{"formula": "Pd3Ag", "sg": "Pm-3m", "case": "-0.75% biaxial strain in the (001) plane", "xc": "MN12-SX", "electronic DOS in a window of about ±0.2 eV centered on the Fermi energy [states/eV per atom]": 0.580}
{"formula": "MgNi2Nb", "sg": "P4/mmm, #123", "case": "using the NbNi2In cell parameters", "xc": "r²SCAN", "electronic DOS in a window of about ±0.2 eV centered on the Fermi energy [states/eV per atom]": 0.562, "average Fermi velocity [10⁵ m/s]": 3.892, "Drude plasma energy ħω_p averaged over directions [eV]": 4.205, "in-plane Drude plasma frequency [eV]": 4.221, "c-axis Drude plasma frequency [eV]": 4.173, "mean ρ_0 × λ over crystal directions [10⁻¹⁶ Ω m²]": 13.62}
{"formula": "NiPdAgIn", "sg": "Pmmm", "xc": "r²SCAN", "electronic DOS in a window of about ±0.2 eV centered on the Fermi energy [states/eV per atom]": 0.265}
{"formula": "Ru2MnTi", "sg": "P4/mmm, #123", "xc": "r²SCAN-L", "electronic DOS in a window of about ±0.2 eV centered on the Fermi energy [states/eV per atom]": 0.514, "average Fermi velocity [10⁵ m/s]": 4.186, "spin polarization near the Fermi level [%]": 58.09, "largest single-site spin moment (m_max) [Bohr magnetons]": 3.272}
{"formula": "CoIrV", "sg": "P63/mmc, #194", "xc": "MS2", "electronic DOS in a window of about ±0.2 eV centered on the Fermi energy [states/eV per atom]": 0.655}
{"formula": "MoB3", "sg": "R-3m, #166", "xc": "r²SCAN", "electronic DOS in a window of about ±0.2 eV centered on the Fermi energy [states/eV per atom]": 0.113}
{"formula": "Ti3Y", "sg": "Cmcm, #63", "case": "using the ScTi3 cell parameters", "xc": "HSE", "electronic DOS in a window of about ±0.2 eV centered on the Fermi energy [states/eV per atom]": 0.597}
{"formula": "Zn3Pt", "sg": "P-6m2, #187", "xc": "optPBE-vdW", "electronic DOS in a window of about ±0.2 eV centered on the Fermi energy [states/eV per atom]": 0.379, "average Fermi velocity [10⁵ m/s]": 7.643, "Drude plasma energy ħω_p averaged over directions [eV]": 6.881, "in-plane Drude plasma frequency [eV]": 6.303, "c-axis Drude plasma frequency [eV]": 7.912, "mean ρ_0 × λ over crystal directions [10⁻¹⁶ Ω m²]": 9.964}
{"formula": "WRuO5", "sg": "Amm2, #38", "xc": "GGA-PBEsol", "electronic DOS in a window of about ±0.2 eV centered on the Fermi energy [states/eV per atom]": 0.243, "VRH shear modulus G [GPa]": 93.43, "Hill Young's modulus E_H [GPa]": 245.4, "Poisson's ratio (Voigt–Reuss–Hill average)": 0.313, "polycrystalline longitudinal elastic wave velocity v_l [km/s]": 7.116, "aggregate shear-wave velocity V_S [km/s]": 3.711}
{"formula": "Nb", "sg": "Fddd", "case": "-0.75% biaxial strain in the (010) plane", "xc": "MGGAC", "electronic DOS in a window of about ±0.2 eV centered on the Fermi energy [states/eV per atom]": 1.023, "average Fermi velocity [10⁵ m/s]": 5.955}
{"formula": "HfTi3N4", "sg": "Pmmm", "xc": "r²SCAN", "electronic DOS in a window of about ±0.2 eV centered on the Fermi energy [states/eV per atom]": 0.383}
{"formula": "GaPdIr2", "sg": "P4/mmm, #123", "case": "using the Ir2NiGa cell parameters", "xc": "PBEsol+SOC", "electronic DOS in a window of about ±0.2 eV centered on the Fermi energy [states/eV per atom]": 0.653}